First-principles data

TaMo6 (R-3m), +2% biaxial (0001) strain at constant perpendicular cell length by MACE-MPA-0 (machine-learned potential) (remark: without LO-TO splitting) → highest phonon wavenumber at q = 0 (without LO–TO splitting) 202 cm⁻¹
CaRhNiSi2 (I-4m2) by HISS (remark: without LO-TO splitting) → highest phonon wavenumber at q = 0 (without LO–TO splitting) 386 cm⁻¹
AgFeS2 (I-4) by MACE-MPA-0 (machine-learned potential) → lowest zone-centre optic mode frequency (negative when imaginary) 40.86 cm⁻¹
ScZrZn (P4/nmm) by HISS → D(E) averaged from about 0.2 eV below to about 0.2 eV above E_F 0.536 states/eV per atom
LaAuZn2Al (Imm2) by PBEsol → D(E) averaged from about 0.2 eV below to about 0.2 eV above E_F 0.614 states/eV per atom, Voigt–Reuss–Hill shear modulus 29.79 GPa, modulus of elasticity (Hill average) 80.48 GPa, intraband plasma frequency ω_p (isotropic average) 4.697 eV, ⟨ρλ⟩ (orientational average) 12.95 10⁻¹⁶ Ω m², ν (Hill average) 0.351
Ag2CdGeS2Se2 (Fmm2) by BEEF-vdW → V/N 26.2 Å³/atom
MgY2Ag (Fm-3m) by PBEsol+SOC → V/N 24.6 Å³/atom
RbAgC2 (P4/mmm) by PBEsol → V/N 26.1 Å³/atom
ScNiZn4 (P-6m2) by WC → D(E) averaged from about 0.2 eV below to about 0.2 eV above E_F 0.519 states/eV per atom
MoSiGe (P3_212) by r²SCAN+rVV10 → V/N 14.1 Å³/atom
gahnite (ZnAl2O4), (001) biaxial strain, ε = -0.5% by PET-MAD-S 1.6 (machine-learned potential) → lattice thermal conductivity at 300 K, averaged over x, y and z 27.07 W m-1 K-1, in-plane (⊥ c) lattice thermal conductivity at 300 K 27.69 W m-1 K-1, κ_ph ∥ c at 300 K 25.82 W m-1 K-1, direction-averaged lattice contribution to the thermal conductivity at 300 K with every element isotopically pure 27.90 W m-1 K-1 [experiment: unstrained ZnAl2O4 (Fd-3m): thermal conductivity 27.3 W/(m K) (ceramic, 97.0% dense, xenon flash)]
Ni2In-type Co2Ge by HSE06 (remark: without LO-TO splitting) → highest phonon wavenumber at q = 0 (without LO–TO splitting) 327 cm⁻¹
K3HCl2 (P-3m1) by HSE06 → computed E_g 4.66 eV
L21 MnFe2Ga by PBEsol (remark: not the ground state) → V/N 11.0 Å³/atom
Rb2MnCl4Br2 (I4/mmm), in the K2MnCl4Br2 lattice by HSE06 → highest spin moment of any atom 3.312 Bohr magnetons
CoAg5 (P4/mmm) by PBEsol → net spin moment 0.29 μB/atom
Hf2PtTe6 (P-3m1) by r²SCAN+D3(BJ) → computed E_g 0.00 eV
Pd2AgSn2 (P3m1) by BLYP → D(E) averaged from about 0.2 eV below to about 0.2 eV above E_F 0.335 states/eV per atom
Pt4Cu (I4/mmm) by BEEF-vdW → D(E) averaged from about 0.2 eV below to about 0.2 eV above E_F 1.643 states/eV per atom
In4AlGaP2As4 (Cm), (001) biaxial strain, ε = -0.75% by r2SCAN → lowest zone-centre optic mode frequency (negative when imaginary) 45.41 cm⁻¹
TaVGe (Imma) by r²SCAN+SOC → D(E) averaged from about 0.2 eV below to about 0.2 eV above E_F 0.650 states/eV per atom
SrAg2Te2 (P-3m1) by GW (G0W0@r²SCAN) → computed E_g (direct) 1.833 eV
Hg4SSe2Te (I-42m) by r2SCAN → Γ-point frequency of the computational cell's topmost phonon branch 235.2 cm⁻¹
Ru2PtNi (Pmm2) by r2SCAN → unit cell dimension a 2.685 Å, unit-cell parameter b 3.704 Å, c lattice constant 5.336 Å, theoretical density 14.27 g cm⁻³, average nearest-neighbor distance ⟨d_NN⟩ 2.575 Å